Computed values

| crystal | space group | case | method | remark | conduction-band effective mass [m_e] |
|---|---|---|---|---|---|
| RbH2PO3Te | Cm | fixed KH2PO3Te cell | r2SCAN | - | 0.78 |
| ordered W0.25Mo0.75SSe | Pm | (001) biaxial strain, ε_∥ = +2%, ε_⊥ = 0 | GFN1-xTB (tight binding) | doubtful: it relaxed to a cell whose proportions differ from the given one's by over 8% | 0.83 |
| Ga2Al4As3Sb3 | Cm | -1.5% biaxial strain in the (100) plane | PBEsol | - | 0.08 |
| LaLuSi2O7 | C2 | - | PBE | - | 0.56 |
| ordered Ta0.75Nb0.25NO | Cm | (001)-plane biaxial strain: +1% | PBEsol | - | 1.20 |
| CuInCl4 | R-3m | - | PBE | - | 0.60 |
| ordered Sn0.5Ge2Si0.5N4 | R3m | - | PBE | - | 0.15 |
| ordered CsPbCl1.5Br1.5 | P-4m2 | (001)-plane biaxial strain: -1% | PBEsol | - | 0.23 |
| Y2Sc2AlN5 | Cm | -3.6% strain along the [100] axis, no transverse cell relaxation | PBEsol | doubtful: the gap is so narrow that the bands may be inverted | 0.24 |
| cubic K2SiF6 | Fm-3m | -0.8% uniaxial strain along [001] | PBE | - | 0.58 |
| YGaAl2N4 | P-42m | under uniaxial strain of -1% in the [001] direction | PBEsol | - | 0.24 |
| CsCdAs3O6 | R3 | - | PBEsol | - | 0.89 |